Task: estimate the ωB97M-V//ωB97X-D3(BJ) result for the gas-phase dissociation SnCl2(NCMe) → SnCl(NCMe) + Cl (NCMe: acetonitrile) (remark: not checked against measurements).
Answer: bond dissociation energy at 0 K 4.09 eV

Q: What does PBE0-D3(BJ)//ωB97X-D3(BJ) give for the gas-phase dissociation Hf(NMe2)3(OMe) → Hf(NMe2)3 + OCH3 (remark: not checked against measurements)?
A: The bond dissociation energy at 0 K is 5.05 eV.

Q: What does ωB97M-V//ωB97X-D3(BJ) give for the gas-phase dissociation InMe2(iBu) → InMe(iBu) + CH3 (remark: not checked against measurements)?
A: The bond dissociation energy at 0 K is 2.75 eV.

Q: What does PBE0-D3(BJ)//ωB97X-D3(BJ) give for the gas-phase dissociation BH(NEt2) → BH + NEt2 (remark: not checked against measurements)?
A: The bond dissociation energy at 0 K is 4.84 eV.

Task: estimate the PBE0-D3(BJ)//ωB97X-D3(BJ) result for the gas-phase dissociation SnH3(tBu) → SnH2(tBu) + H (remark: not checked against measurements).
Answer: bond dissociation energy at 0 K 3.08 eV

Q: What does B2GP-PLYP-D3(BJ)//ωB97X-D3(BJ) give for bond scission in a free Si(CF3)Cl3 molecule to form SiCl3 and CF3 (remark: not checked against measurements)?
A: The bond dissociation energy at 0 K is 3.52 eV.

Task: estimate the r2SCAN-D4//ωB97X-D3(BJ) result for the unimolecular decomposition of TaO2I(g) to TaOI(g) and O(g) (remark: not checked against measurements; a ground state's spin is unsure).
Answer: bond dissociation energy at 0 K 7.08 eV

Task: estimate the ωB97M-V//ωB97X-D3(BJ) result for the gas-phase dissociation SiPh(OMe)2 → Si(OMe)2 + Ph (remark: not checked against measurements).
Answer: bond dissociation energy at 0 K 1.99 eV

Task: estimate the PBE0-D3(BJ)//ωB97X-D3(BJ) result for the gas-phase dissociation PhNMe2 → Ph + NMe2 (parent molecule: N,N-dimethylaniline) (remark: not checked against measurements).
Answer: bond dissociation energy at 0 K 3.91 eV

Task: estimate the B2GP-PLYP-D3(BJ)//ωB97X-D3(BJ) result for the unimolecular decomposition of ZnBrI(g) to ZnI(g) and Br(g) (remark: not checked against measurements).
Answer: bond dissociation energy at 0 K 3.74 eV

Task: estimate the r2SCAN-D4//ωB97X-D3(BJ) result for the gas-phase dissociation n-C4F9 → CF3CF2CF2CF + F (parent molecule: nonafluorobutyl radical) (remark: not checked against measurements).
Answer: bond dissociation energy at 0 K 5.11 eV

Task: estimate the r2SCAN-D4//ωB97X-D3(BJ) result for the gas-phase dissociation SiFCl → SiF + Cl (remark: not checked against measurements).
Answer: bond dissociation energy at 0 K 4.65 eV

Task: estimate the CCSD(T)//ωB97X-D3(BJ) result for bond scission in a free InH2(AsH3) molecule to form InH2 and AsH3 (remark: not checked against measurements).
Answer: bond dissociation energy at 0 K 0.25 eV

Task: estimate the B2GP-PLYP-D3(BJ)//ωB97X-D3(BJ) result for the gas-phase dissociation GaMe2(OAc) → GaMe(OAc) + CH3 (remark: not checked against measurements).
Answer: bond dissociation energy at 0 K 3.30 eV

Q: What does ωB97M-V//ωB97X-D3(BJ) give for the gas-phase dissociation RuCp(SiH3)(CO) → RuCp(SiH3) + CO (remark: not checked against measurements; far from the other functionals)?
A: The bond dissociation energy at 0 K is 2.65 eV.

Task: estimate the r2SCAN-D4//ωB97X-D3(BJ) result for the gas-phase dissociation GeH3(OiPr) → GeH3 + OiPr (remark: not checked against measurements).
Answer: bond dissociation energy at 0 K 3.49 eV